DFT results

We ran r2SCAN+rVV10 on the reaction N2H4 → NH2* + NH2* (dissociative adsorption) on W(110) clean surface (1.13 nm² surface cell) and found that its Bader charge of the reacting W atom at the transition state is -0.11 e.